| Formula | Case | Method | Remark | Segregation energy from its most stable site in bulk Cu (negative if bound) (most stable site) [eV] |
|---|---|---|---|---|
| Ag-containing symmetric tilt CSL boundary Σ13 (320)[001] in fcc-Cu | 1.45 solute atoms per nm² | RPBE | the same calculation in r2SCAN missed its lab check | -0.56 |